{"formula": "ThSiO", "sg": "Cmcm", "xc": "r2SCAN meta-GGA", "formation energy [eV/atom]": -2.40}
{"formula": "PbLu2S4", "sg": "Pnma", "xc": "r2SCAN meta-GGA", "formation energy [eV/atom]": -1.81}
{"formula": "VZn", "sg": "P4/nmm", "xc": "r2SCAN meta-GGA", "formation energy [eV/atom]": 0.03}
{"formula": "BaAcSiO3N", "sg": "Pnma", "xc": "r2SCAN meta-GGA", "formation energy [eV/atom]": -2.88}
{"formula": "Zr4Pd3CuSn4", "sg": "P-43m", "xc": "r2SCAN meta-GGA", "formation energy [eV/atom]": -0.72}
{"formula": "Cd4Se3S", "sg": "Pmn21", "xc": "r2SCAN+rVV10", "formation energy [eV/atom]": -0.74}
{"formula": "Ag13Ta12N11", "sg": "P-6m2", "xc": "r2SCAN meta-GGA", "formation energy [eV/atom]": -0.79}
{"formula": "Ta22TlGa5SnC16", "sg": "R3m", "xc": "r2SCAN meta-GGA", "formation energy [eV/atom]": -0.61}
{"formula": "Ag2MgGeS4", "sg": "I-4", "xc": "r2SCAN meta-GGA", "formation energy [eV/atom]": -0.65}
{"formula": "Zr5Pb2B8", "sg": "R-3m", "xc": "r2SCAN meta-GGA", "formation energy [eV/atom]": -0.85}
{"formula": "V15CuC16", "sg": "Im-3m", "case": "no spin", "xc": "r2SCAN meta-GGA", "formation energy [eV/atom]": -0.39}
{"formula": "Ba12Ag6Sn", "sg": "Im-3", "xc": "r2SCAN+rVV10", "formation energy [eV/atom]": -0.24}